optB88-vdW gives Cu at the Zn position (CuZn) (next to 4 Se) in Hg4Se3Te3Zn2 in P3m1, #156 (sublattice concentration 1/6) (remark: doubtful: the moment doesn't fit the electron count, so bands are partly filled on this k-mesh) a computed occupied-unoccupied gap of 0.000 eV. rVV10 predicts that Mo substituting for Ti in TiS3 in P21/m (1 in 8) has a computed occupied-unoccupied gap of 0.155 eV. HSE06+D3(BJ) gives In at the Hf position (InHf) (site 2 of 4) in Hf4SSeTe6 in Pm, #6 (12.5% In doping) a computed occupied-unoccupied gap of 0.000 eV. r²SCAN+D3(BJ) predicts that C24Mg15Re in Cm, #8 has a computed occupied-unoccupied gap of 0.115 eV. HLE16 predicts that W at the Cu position (WCu) in delafossite copper aluminum dioxide in R-3m, #166 (sublattice concentration 1/16) has a computed occupied-unoccupied gap of 1.745 eV. DFT-HSE06 gives P at the Te position (PTe) in Se2TeY2 in Immm, #71 (sublattice concentration 1/7) a computed occupied-unoccupied gap of 1.200 eV, a total spin moment per cell of 1 μB and a highest spin moment of any atom of 0.635 μB. DFT (LDA) gives BaMgLaRuO6 in I-4 (remark: not the ground state) a computed occupied-unoccupied gap of 0.000 eV. DFT-HSE06 gives Mn at the Li position (MnLi) in lithium niobite in P6_3/mmc, #194 (25% Mn doping) a computed occupied-unoccupied gap of 0.000 eV, a total spin moment per cell of 4 μB and a highest spin moment of any atom of 3.763 μB. SCAN gives GaIn5Sb6 in Cm, #8 a computed occupied-unoccupied gap of 0.000 eV. r²SCANh predicts that a neutral Te-site vacancy (VTe) (next to 1 Hf and 2 Zr) in Hf3S5Te3Zr in Pm, #6 (24-atom supercell) (remark: doubtful: a hybrid seldom loses a moment, so this one has probably kept a false state from its start) has a computed occupied-unoccupied gap of 0.000 eV, a total spin moment per cell of 0.000 μB and a highest spin moment of any atom of 0.059 μB. r²SCAN+D3(BJ)+SOC predicts that Si at the Ge position (SiGe) in Ba4GeI2Te in P2/m, #10 (sublattice concentration 1/4) has a computed occupied-unoccupied gap of 0.163 eV. r²SCAN+D3(BJ) predicts that SbScTe in I4/mmm, #139 has a computed occupied-unoccupied gap of 0.000 eV. HISS predicts that Nd at the La position (NdLa) in pyrochlore lanthanum stannate (sublattice concentration 1/8) has a computed occupied-unoccupied gap of 5.351 eV, a total spin moment per cell of 3 μB and a highest spin moment of any atom of 2.875 μB. DFT-HSE06 predicts that As at the Te position (AsTe) (site 2 of 3) in molybdenum(IV) telluride in P-6m2, #187 (4.17% As doping) has a computed occupied-unoccupied gap of 0.000 eV. DFT-PBEsol predicts that Pb substituting for Ga (site 5 of 7) in Ga7As3Sb4 in Cm (1 in 21) has a computed occupied-unoccupied gap of 0.000 eV. DFT-HSE06 gives W at the Ta position (W_Ta) (site 2 of 3) in N7Nb2Ta3V2 in P3m1, #156 (8.33% W doping) a computed occupied-unoccupied gap of 0.000 eV. HSEsol predicts that Mo at the Ge position (MoGe) in stannite Cu2GeHgS4 (sublattice concentration 1/5) has a computed occupied-unoccupied gap of 0.737 eV. SOGGA11 predicts that Pb at the In position (PbIn) (next to 2 P and 2 Sb) in AsIn5P2Sb2 in I-4m2, #119 (sublattice concentration 1/25) has a computed occupied-unoccupied gap of 0.000 eV. DFT-HSE06 gives a neutral P vacancy (site 1 of 2) in Ga3Al2P3Sb2 in Cm (30-atom cell) a computed occupied-unoccupied gap of 0.000 eV. r²SCANh predicts that Zr at the Sc position (Zr_Sc) in O6Sc3V in R-3, #148 (8.33% Zr doping) has a computed occupied-unoccupied gap of 0.233 eV, a total spin moment per cell of 9 μB and a highest spin moment of any atom of 2.122 μB. HISS predicts that Ba2Ga4PSe7 in P2, #3 (dopants far apart) has a computed occupied-unoccupied gap of 1.212 eV, a total spin moment per cell of 2 μB and a highest spin moment of any atom of 0.473 μB. r²SCAN0 predicts that vanadium at the Hf position (site 1 of 2) in HfS3SeTi in P-1, #2 (sublattice concentration 1/4) (remark: doubtful: the moment doesn't fit the electron count, so bands are partly filled on this k-mesh) has a computed occupied-unoccupied gap of 0.000 eV, a total spin moment per cell of 1.5 μB and a highest spin moment of any atom of 1.386 μB. DFT-HSE06 predicts that Sb at the P position (SbP) (next to 1 Nb and 5 Ta) in NbP2Ta in Pc, #7 (sublattice concentration 1/16) has a computed occupied-unoccupied gap of 0.000 eV. DFT-r2SCAN gives Hg at the Al position (HgAl) in double perovskite strontium aluminum niobate (sublattice concentration 1/4) a computed occupied-unoccupied gap of 0.000 eV.